DFT results

1. polar orthorhombic (Pca21) ZrO2 with Ba on 3.12% of the cation sites and Mo on 3.12% of the cation sites, unstressed, disorder represented by a single Zr30BaMoO64 quasirandom cell: r2SCAN+rVV10 CN_eff(Ba) 7.0, average bond length of Ba 2.496 Å, CN_eff(Zr) 6.6, average bond length of Zr 2.144 Å, CN_eff(Mo) 5.7, average bond length of Mo 1.949 Å
2. antipolar Pbca phase of Hf0.5Zr0.5O2 with Ba substituted on 3.12% of the cation sites and 1.56% of the O sites vacant for charge compensation, epitaxially strained to the (001) plane of the polar phase at +1% biaxial strain, in its own lowest-energy orientation, single Zr16Hf15BaO63 SQS: r2SCAN+rVV10 CN_eff(Ba) 7.3, average bond length of Ba 2.633 Å, CN_eff(Hf) 6.7, average bond length of Hf 2.132 Å, CN_eff(Zr) 6.7, average bond length of Zr 2.150 Å
3. tetragonal (P42/nmc) Hf0.25Zr0.75O2 with Ba on 3.12% of the cation sites and compensating vacancies on 1.56% of the O sites, stress-free, one quasi-random Zr24Hf7BaO63 cell: r2SCAN+rVV10 CN_eff(Ba) 8.2, average bond length of Ba 2.617 Å, CN_eff(Zr) 6.7, average bond length of Zr 2.154 Å, CN_eff(Hf) 6.4, average bond length of Hf 2.125 Å